Computed values

Zr₂Br₃Cl₅ (P1) by LDA (remark: doubtful: it includes the strain energy of another functional's geometry) → mixing energy relative to ZrCl₄ and ZrBr₄ in the P2/c structure 2.077 meV per atom